crystal; symmetry; system; method; remark; result
L10 NiFe; P4/mmm; (110) surface, 8.7 Å film; DFT (PBE); doubtful: it includes the strain energy of another functional's geometry; surface energy 2.56 J/m^2
Si2GeC; P-4m2; -; DFT-LDA; -; average volume per atom 14.5 A^3/atom
W; Im-3m; (110) surface, 8.9 Å film; DFT (PBE); -; mean density of states in a window of roughly ±0.2 eV centred on E_F 0.732 states/eV per atom
TiPtSe2Te2; P-3m1; Bi substituting for Pt, 1 in 4; DFT (PBEsol); doubtful: it includes the strain energy of another functional's geometry; substitution energy E_sub 2.22 eV
orthorhombic Rb2S3 (100); Cmc21, #36; thickness t = 7.6 Å; PET-OMAD-S (machine-learned potential); -; surface energy 0.21 J/m^2
GaInSb2; P3m1; (11-20) surface, 4.5 Å film; DFT (PBE); -; "⟨d_NN⟩ 2.691 angstrom; height difference between the highest and lowest nuclei in the film 3.057 angstrom; shortest interatomic distance d_min 2.646 angstrom"
orthorhombic Ga5P2As3 (100); Imm2, #44; thickness t = 7.9 Å; DFT (PBEsol); -; surface energy 0.76 J/m^2
trigonal PtCuAl3; P3m1, #156; -; RPBE; -; mean density of states in a window of roughly ±0.4 eV centred on E_F 0.216 states/eV per atom